At the RPBE//rev-vdW-DF2 level, SiH2F(ads) → SiHF(ads) + H(ads) on Si-terminated PtSi(011) (axes b < a < c) (remark: not checked against measurements) shows a reaction energy (each species adsorbed separately) of -0.24 eV.